Task: estimate the rev-vdW-DF2 result for P absorbed interstitially just under the (110) surface of Rh (energetically most favourable site 2.15–4.3 Å into the slab, at 1.6 P atoms per square nanometre) (remark: metastable, as a structure with a displaced host atom lies lower).
Answer: P vibrational frequency (lowest of three modes, frozen lattice) 450 cm⁻¹, vibrational wavenumber of P in the frozen host (intermediate mode of three) 475 cm⁻¹ and P local vibrational mode (LVM) frequency, highest of three, host frozen 477 cm⁻¹

Task: estimate the DD-RSH-CAM result for hafnium replacing silicon in Si₂ON₂ in Cmc2₁.
Answer: emission bandwidth at 300 K for electron capture by a center of charge +1 0.85 eV

Q: What does r2SCAN on HSE06 geometries give for the hafnium self-interstitial in monoclinic HfO₂ (charge -1, spin 1/2, about C1 symmetry, nucleus: Hf with 7 O at 2.12 to 2.28 Å and 1 Hf at 2.65 Å, 2.65 Å from the atom with the most spin)?
A: The integrated spin magnetization in the atom's Voronoi volume is 0.221 electrons.

Q: What does scalar-relativistic ωB97M-V give for an isolated pair of neutral Ti and La atoms (lowest electronic state found, relative to the separate atoms) (remark: not checked against measurements)?
A: The interaction energy at a separation of 0.7 Å is 621.6 eV, the interaction energy at a separation of 0.8 Å is 389.8 eV, the interaction energy at a separation of 0.9 Å is 252.5 eV, the interaction energy at a separation of 1 Å is 161.1 eV, the interaction energy at a separation of 1.1 Å is 103.3 eV and the interaction energy at a separation of 1.2 Å is 67.85 eV.

Task: estimate the optB88-vdW//r2SCAN+rVV10 result for the reaction N-H* + Ru(cymene)(chd) → N-Ru(cymene)(chd·H)* (Ru(cymene)(chd) = (1,3-cyclohexadiene)(p-cymene)ruthenium) on AlN(0001) with every outermost Al atom capped, 75% by NH₂ and 25% by NH₃ (1.00 nm² periodic slab model) (remark: not checked against measurements; includes a surface proton's move; the polar slab has an unscreened field).
Answer: ΔE, separated reactants → adsorbed products, annealed surface 0.09 eV

Q: What does rev-vdW-DF2//r2SCAN+rVV10 give for the reaction Hf(NMe2)4 → Hf(NMe2)3* + NMe2* (Hf(NMe2)4 = tetrakis(dimethylamido)hafnium) at a full inhibitor layer of acetic acid (bound by AcOH + OH* → C2H3O2* + H2O; 4.1 per nm²), less one molecule per cell, on a-MoO₃ surface (4.1 OH nm⁻²) representing the native oxide of molybdenum (1.46 nm² periodic slab model) (remark: not checked against measurements; a structure isn't fully relaxed; from a constrained structure, not a true saddle; one patch of a glass that a learned potential made; the reference layer relaxed to a lower form)?
A: The ETS relative to the separated reactants is -1.13 eV and the ΔETS = ETS(with inhibitor) − ETS(without inhibitor), best site on each surface is -0.05 eV.

Task: estimate the DFT (r2SCAN) result for interstitial O next to interstitial O in monoclinic ZrO2 in P21/c (charge +2, C1 symmetry, local vibrational mode: the 2nd highest of 2) (remark: its lab check passed, but had no case like this; may lie within the host's longitudinal optical band).
Answer: ω_harm 842 cm⁻¹, harmonic wavenumber ν̃ of the doubly ¹⁸O-labelled defect (both ¹⁶O replaced) 819 cm⁻¹ and harmonic LVM frequency (¹⁸O instead of ¹⁶O on one atom 1.45 Å away from the defect oxygen) 826 cm⁻¹

Q: What does hybrid DFT (HSE06) give for Ta on Nb's site in ferroelectric LiNbO3 in R3c (remark: a further charge may be stable)?
A: The q_min (lowest stable charge state) is 0.00 e.

Q: What does ωB97X-D3(BJ) give for the gas-phase formation of SiH₂Cl₂ and SiH₃SiH₂Cl from SiHCl₃ and Si₂H₆ via ligand exchange?
A: The activation entropy at 298 K and 1 bar relative to the separated reactants on the singlet surface is -149.8 J/(mol K) and the ΔZPVE from the separated reactants to the singlet TS is 4.4 kJ mol⁻¹.

Task: estimate the hybrid DFT (HSE06) result for tin on gallium's site with extra hydrogen near the interface of amorphous SiO₂ on amorphous InGaZnO₄, model 2 (d_int = 2.5 Å (in a-InGaZnO₄, from interface #1)) (remark: one site in one model; shallow levels aren't counted; includes a wider rearrangement of the stack).
Answer: stable defect charge from VBM to CBM of amorphous InGaZnO₄ 2 e

Q: What does DFT-PBEsol give for Zn at the Σ13 (314̄0)[0001] STGB in hcp Ru (one impurity atom per 0.83 nm²) (remark: only its sign in r2SCAN was checked against measurements)?
A: The solute-induced change in the work of separation per solute atom in the Rice-Wang model, lowest-energy site on either fracture surface (negative = embrittling) is -1.28 eV.

Q: What does rev-vdW-DF2 give for the reaction C2H4* → CH2CH* + H* on Ir(111) (remark: not checked against measurements)?
A: The energy change of the surface reaction, each species adsorbed on its own is -0.17 eV.